With r2SCAN+U, we obtain for SrY2NiO5 (space group C2/c) an average volume per atom of 13.3 Å³ per atom.